Computed values

NbMoN in P3m1
functional: MACE-MPA-0 (machine-learned potential)
lowest optical phonon frequency at Γ (imaginary shown as negative): 111.0 cm-1

Ni₃IrB₂ in C2/m, no. 12
functional: PBEsol
Debye characteristic temperature from elastic data: 345.8 K

SnGe₂N₄ in I-42d, no. 122, Bi-on-Sn substitution, 1 of 4 replaced
functional: HISS
computed maximum gap around the Fermi energy: 0.971 eV
computed E_gap (HOMO-LUMO): 0.856 eV
total magnetic moment per cell: 1 Bohr magnetons
largest local magnetic moment (spin contribution): 0.177 Bohr magnetons

NiCuIn3 in P3m1
functional: r²SCAN
cell length a: 4.463 Å
cell parameter along the c axis: 5.286 Å

PbSr₂S₃ in C2/c, no. 15
functional: PBEsol
directional harmonic mean hole mass ⟨1/mh*⟩⁻¹: 1.050 m0
median of the energy distribution of optical transitions: 4.520 eV

BiRhSe in P2₁3, no. 198, (001) face, 6.3 Å thin film
functional: PBEsol+DMFT
largest paramagnetic-state d-shell local moment at long times: 0.123 Bohr magnetons
largest unscreened (instantaneous) d-shell local moment: 1.216 Bohr magnetons
quasiparticle mass enhancement: 1.102

GaCsBr₄ in Pnma, no. 62, (100) face, 18.2 Å thin film
functional: HSE12
EA: 2.4 eV

Bi₃Pd₁₂Zr in P4/mmm, no. 123, neutral interstitial Kr, 32 atoms per supercell
functional: r²SCAN
max. displacement of host atoms: 0.922 Å

ZrIr2Pt in P4/mmm, neutral Pt-on-Ir antisite, 32-atom cell
functional: PBEsol
density of states within about 0.4 eV of the Fermi energy: 0.533 states/eV per atom

Ga3Al4N3As4 in Imm2, Si substituting for As (site 2 of 4), 12.5% Si
functional: HSE06
remark: doubtful: the cell isn't fully relaxed
density of states within about 0.4 eV of the Fermi energy: 0.083 states/eV per atom

Ni₄Co₅ in I4/mmm, no. 139
functional: optPBE-vdW
total magnetic moment per cell: 31.44 Bohr magnetons
largest local magnetic moment (spin contribution): 1.648 Bohr magnetons

LaIr2Al3 in Cmcm, neutral Ir-on-Al antisite (9-fold site), 24-atom cell, from the pure elements
functional: HSE06
remark: doubtful: it includes the strain energy of another functional's geometry
formation energy E_f: 1.1 eV

Rh₄Ru in C2/m, no. 12, neutral interstitial O, 30 atoms per supercell
functional: HSE06
density of states within about 0.4 eV of the Fermi energy: 0.856 states/eV per atom

PdSe₆Cl₂ in P2₁/c, no. 14, neutral Pd vacancy, 36-site supercell, all Δμ = 0 relative to the elemental phases
functional: HSE06
remark: doubtful: it includes the strain energy of another functional's geometry
formation energy E_f: 3.1 eV

Al₄CuPdCa₂ in Amm2, no. 38, (010) face, 8.3 Å thin film
functional: r2SCAN+SOC
density of states within about 0.2 eV of the Fermi energy: 0.503 states/eV per atom

BiTe in P-3m1, Pt substituting for Bi (site 2 of 3), 1 in 18
functional: rev-vdW-DF2
computed E_gap (HOMO-LUMO): 0.000 eV